{"formula": "C10H13Cl2N3O4", "sg": "P-1, triclinic", "xc": "r²SCAN+SOC", "valence-band spin splitting [meV]": 0.00, "k-linear spin-splitting coefficient of the valence band [eV Å]": 0.00, "conduction-electron spin splitting [meV]": 0.00, "conduction-band spin-splitting coefficient α [eV Å]": 0.00}
{"formula": "Cs2Pd(NO2)2Cl2", "sg": "P-1", "xc": "r²SCAN+SOC", "valence-band spin splitting [meV]": 0.00, "k-linear spin-splitting coefficient of the valence band [eV Å]": 0.00, "conduction-electron spin splitting [meV]": 0.00, "conduction-band spin-splitting coefficient α [eV Å]": 0.00}
{"formula": "mullite-type Al2Bi2Ga2O9", "xc": "r²SCAN+SOC", "valence-band spin splitting [meV]": 0.00, "k-linear spin-splitting coefficient of the valence band [eV Å]": 0.00, "conduction-electron spin splitting [meV]": 0.00, "conduction-band spin-splitting coefficient α [eV Å]": 0.00}
{"formula": "Cl6LiRbTi", "sg": "P312, trigonal", "xc": "r²SCAN+SOC", "valence-band spin splitting [meV]": 5, "conduction-electron spin splitting [meV]": 0.00}
{"formula": "ordered RbI0.8Br0.2", "sg": "Immm, orthorhombic", "xc": "r²SCAN+SOC", "valence-band spin splitting [meV]": 0.00, "k-linear spin-splitting coefficient of the valence band [eV Å]": 0.00, "conduction-electron spin splitting [meV]": 0.00, "conduction-band spin-splitting coefficient α [eV Å]": 0.00}
{"formula": "AsTeY", "sg": "Pnma, orthorhombic", "xc": "r²SCAN+SOC", "valence-band spin splitting [meV]": 0.00, "k-linear spin-splitting coefficient of the valence band [eV Å]": 0.00, "conduction-electron spin splitting [meV]": 0.00, "conduction-band spin-splitting coefficient α [eV Å]": 0.00}
{"formula": "Br3ClHgRb2", "sg": "Immm, orthorhombic", "xc": "r²SCAN+SOC", "valence-band spin splitting [meV]": 0.00, "k-linear spin-splitting coefficient of the valence band [eV Å]": 0.00, "conduction-electron spin splitting [meV]": 0.00, "conduction-band spin-splitting coefficient α [eV Å]": 0.00}
{"formula": "Cs3BS3", "sg": "P21/c", "xc": "r²SCAN+SOC", "valence-band spin splitting [meV]": 0.00, "k-linear spin-splitting coefficient of the valence band [eV Å]": 0.00, "conduction-electron spin splitting [meV]": 0.00, "conduction-band spin-splitting coefficient α [eV Å]": 0.00}
{"formula": "KGaMo2O8", "sg": "C2/c", "xc": "r²SCAN+SOC", "valence-band spin splitting [meV]": 0.00, "k-linear spin-splitting coefficient of the valence band [eV Å]": 0.00, "conduction-electron spin splitting [meV]": 0.00, "conduction-band spin-splitting coefficient α [eV Å]": 0.00}
{"formula": "Cs2H6IrLi", "sg": "P-3m1, trigonal", "xc": "r²SCAN+SOC", "valence-band spin splitting [meV]": 0.00, "k-linear spin-splitting coefficient of the valence band [eV Å]": 0.00, "conduction-electron spin splitting [meV]": 0.00, "conduction-band spin-splitting coefficient α [eV Å]": 0.00}
{"formula": "AcN3W", "sg": "R3c, rhombohedral", "xc": "r²SCAN+SOC", "valence-band spin splitting [meV]": 0.00, "conduction-electron spin splitting [meV]": 310}
{"formula": "K5Te3", "sg": "I4/m, tetragonal", "xc": "r²SCAN+SOC", "valence-band spin splitting [meV]": 0.00, "k-linear spin-splitting coefficient of the valence band [eV Å]": 0.00, "conduction-electron spin splitting [meV]": 0.00, "conduction-band spin-splitting coefficient α [eV Å]": 0.00}